When zinc blende GaN with O on 12.5% of the anion sites and compensating vacancies on 4.17% of the cation sites (stress-free, Ga46N42O6 cell) is calculated with DFT (r2SCAN) (remark: not checked against measurements), the relative energy (wurtzite phase = 0) is 22.9 meV per formula unit.